compound & functional & remark & thermodynamic threshold (T = 0 K) [eV] \\
\hline
electron-impact cracking of RuOCl gas to RuO⁺ + Cl + 2e⁻ & CCSD(T)//ωB97X-D3(BJ) & not checked against measurements; some of this molecule's thresholds have a large triples correction; a ground state's spin is unsure; spin-contaminated & 12.14 \\
the gas-phase dissociative ionization e⁻ + AuF2 → AuF⁺ + F + 2 e⁻ & ωB97M-V//ωB97X-D3(BJ) & not checked against measurements & 13.75 \\
electron ionization of gaseous Fe(CO)4(NH3) with neutral loss of Fe(CO)3(NH3) to leave CO⁺ and 2 free electrons & B2GP-PLYP-D3(BJ)//ωB97X-D3(BJ) & not checked against measurements; the double hybrid and the other functionals disagree; spin-contaminated & 17.11 \\
gas-phase dissociative ionization e⁻ + Si(OH)(OtBu)3 → Si(OH)(OtBu)2 + OtBu⁺ (rearranged) + 2 e⁻ & B2GP-PLYP-D3(BJ)//ωB97X-D3(BJ) & not checked against measurements & 11.26 \\